HgCrF$_{5}$ in C2/c | r²SCAN+U | modulus of the Cr atomic spin moment with SO coupling 2.39 μB
CeYbSe3 in Cmcm | r²SCAN+rVV10 | CIELAB lightness 58 | CIELAB a* 0.00 | b* 2 | chroma (C*$_{ab}$) 2
HfZr$_{12}$Bi$_{3}$ in Pmmm | r2SCAN | reflectance (λ = 450 nm) 50 % | reflectance (λ = 550 nm) 58 % | reflectance (λ = 633 nm) 59 % | reflectance (λ = 650 nm) 59 %
HfCo$_{3}$B$_{2}$ in P6/mmm | r2SCAN | G-modulus 176 GPa | Young's modulus of elasticity 435 GPa | Poisson ratio (ν) 0.23 | density 10.4 g/cc | B 273 GPa | universal anisotropy index A^U 0.06
IrPd$_{2}$Pt in P4mm | r2SCAN | reflectance (λ = 450 nm) 73 % | reflectance (λ = 550 nm) 77 % | reflectance (λ = 633 nm) 78 % | reflectance (λ = 650 nm) 79 %
SrRhTeO6 in P-31c | r2SCAN | elastic stiffness C11 224 GPa | elastic stiffness C12 113 GPa | elastic stiffness C13 59.6 GPa | elastic stiffness C33 112 GPa | elastic stiffness C44 42.2 GPa | elastic stiffness C15 15.2 GPa
LaZrSb2 in R-3m | r²SCAN+rVV10 | Re(ε) at 633 nm 6.7 | ε″(633 nm) 12
HfIrAl$_{5}$ in P4/mmm | r2SCAN | mean Bader charge on hafnium atoms 0.94 e | mean Bader charge on iridium atoms -5.05 e | mean Bader charge on aluminum atoms 0.82 e